DFT results

1. AuInV4Se8 in F-43m: DFT-PBEsol DOS within ~0.4 eV of EF 0.563 states/eV per atom, spin polarisation in the vicinity of the Fermi level 82.97 %, maximum local spin moment 1.720 Bohr magnetons
2. CoPdNi2Si8 in Cm, +1.6% biaxial strain parallel to (001): rev-vdW-DF2 DOS within ~0.4 eV of EF 0.223 states/eV per atom
3. HfTi2TaO8 in Imm2, constrained to the HfTi2VO8 lattice: DFT (r2SCAN) DOS within ~0.4 eV of EF 0.295 states/eV per atom, spin polarisation in the vicinity of the Fermi level 74.08 %, maximum local spin moment 0.453 Bohr magnetons
4. TaSi5C3Ge3 in Cm: DFT (LDA) DOS within ~0.4 eV of EF 0.306 states/eV per atom